## tetragonal yttrium oxyfluoride (space group #129)
r2SCAN meta-GGA results
mean phonon frequency (Y): 195 cm-1
mean phonon frequency (O): 449 cm-1
mean phonon frequency (F): 251 cm-1